Computed values

[r2SCAN] PuMn2 (R-3m): R(450 nm) = 52 %, R(550 nm) = 60 %, R(633 nm) = 62 %, R(650 nm) = 62 %
[r2SCAN] MgIn (Cm): R(450 nm) = 88 %, R(550 nm) = 88 %, R(633 nm) = 88 %, R(650 nm) = 88 %
[r2SCAN] CrCuAl2 (P4/mmm): R(450 nm) = 55 %, R(550 nm) = 55 %, R(633 nm) = 56 %, R(650 nm) = 56 %
[r2SCAN] YPd4In2Ga (R-3m): R(450 nm) = 43 %, R(550 nm) = 47 %, R(633 nm) = 51 %, R(650 nm) = 56 %
[r2SCAN+rVV10] Sr4Sb2N (I4/mmm): R(450 nm) = 27 %, R(550 nm) = 20 %, R(633 nm) = 16 %, R(650 nm) = 15 %
[r2SCAN] La2AuGaAl6 (P4mm): R(450 nm) = 56 %, R(550 nm) = 59 %, R(633 nm) = 62 %, R(650 nm) = 61 %
[r2SCAN] Y7Rh2S2 (Imm2): R(450 nm) = 35 %, R(550 nm) = 39 %, R(633 nm) = 47 %, R(650 nm) = 48 %
[r2SCAN] Ti2AlN (R-3m): R(450 nm) = 54 %, R(550 nm) = 52 %, R(633 nm) = 48 %, R(650 nm) = 49 %
[r2SCAN] CaCu2Ga (P63/mmc): R(450 nm) = 51 %, R(550 nm) = 50 %, R(633 nm) = 70 %, R(650 nm) = 74 %
[r2SCAN] Ba6Cd2In (Fmmm): R(450 nm) = 43 %, R(550 nm) = 53 %, R(633 nm) = 61 %, R(650 nm) = 60 %
[r2SCAN] CaLa2Pd4Ga3 (P-4m2): R(450 nm) = 39 %, R(550 nm) = 49 %, R(633 nm) = 50 %, R(650 nm) = 53 %
[r2SCAN] Ca3Pd2In9 (Immm): R(450 nm) = 60 %, R(550 nm) = 60 %, R(633 nm) = 62 %, R(650 nm) = 63 %
[r2SCAN] Y3RuIr2In2Sn (Amm2): R(450 nm) = 50 %, R(550 nm) = 45 %, R(633 nm) = 52 %, R(650 nm) = 53 %
[r2SCAN] Ca2MgRh4Sb3 (P-4m2): R(450 nm) = 45 %, R(550 nm) = 56 %, R(633 nm) = 55 %, R(650 nm) = 56 %
[r2SCAN] La2Ni4AgSn3 (P-4m2): R(450 nm) = 43 %, R(550 nm) = 46 %, R(633 nm) = 53 %, R(650 nm) = 54 %
[r2SCAN] CoIrAl2 (P4/mmm): R(450 nm) = 44 %, R(550 nm) = 49 %, R(633 nm) = 50 %, R(650 nm) = 49 %
[r2SCAN] ZrPtCu (I4mm): R(450 nm) = 39 %, R(550 nm) = 46 %, R(633 nm) = 46 %, R(650 nm) = 46 %
[r2SCAN] Mg3Ir3Zn2B (P-62m): R(450 nm) = 47 %, R(550 nm) = 48 %, R(633 nm) = 48 %, R(650 nm) = 47 %
[r2SCAN+rVV10] Pd3Te4 (R-3m): R(450 nm) = 67 %, R(550 nm) = 72 %, R(633 nm) = 75 %, R(650 nm) = 76 %
[r2SCAN] Sc2AgIn5 (Pbam): R(450 nm) = 57 %, R(550 nm) = 67 %, R(633 nm) = 69 %, R(650 nm) = 69 %
[r2SCAN] Sc8P4Se3 (C2/m): R(450 nm) = 32 %, R(550 nm) = 27 %, R(633 nm) = 29 %, R(650 nm) = 29 %
[r2SCAN] SrRh4Sb2 (P42/mnm): R(450 nm) = 53 %, R(550 nm) = 60 %, R(633 nm) = 64 %, R(650 nm) = 64 %
[r2SCAN] yttrium platinum borocarbide (I4/mmm): R(450 nm) = 41 %, R(550 nm) = 38 %, R(633 nm) = 38 %, R(650 nm) = 39 %
[r2SCAN] La7Bi (Fm-3m): R(450 nm) = 60 %, R(550 nm) = 70 %, R(633 nm) = 69 %, R(650 nm) = 69 %
[r2SCAN] ordered Hf0.2Ti0.8Ru (P4/mmm): R(450 nm) = 62 %, R(550 nm) = 58 %, R(633 nm) = 58 %, R(650 nm) = 58 %
[r2SCAN] Sc6Zn5Sn (Cmmm): R(450 nm) = 47 %, R(550 nm) = 51 %, R(633 nm) = 55 %, R(650 nm) = 55 %
[r2SCAN] Nb3PdCu (I4mm): R(450 nm) = 58 %, R(550 nm) = 59 %, R(633 nm) = 58 %, R(650 nm) = 58 %
[r2SCAN] GdNiSb2 (P4/nmm): R(450 nm) = 47 %, R(550 nm) = 46 %, R(633 nm) = 51 %, R(650 nm) = 52 %
[r2SCAN] Sr3Al2Ge3 (Cmcm): R(450 nm) = 51 %, R(550 nm) = 47 %, R(633 nm) = 43 %, R(650 nm) = 43 %
[r2SCAN] Cu3Ag (P4/nmm): R(450 nm) = 63 %, R(550 nm) = 69 %, R(633 nm) = 77 %, R(650 nm) = 80 %
[r2SCAN] SrMgIn11 (C2/m): R(450 nm) = 85 %, R(550 nm) = 84 %, R(633 nm) = 83 %, R(650 nm) = 83 %
[r2SCAN] La2FeCoSi2 (P-4m2): R(450 nm) = 44 %, R(550 nm) = 39 %, R(633 nm) = 48 %, R(650 nm) = 49 %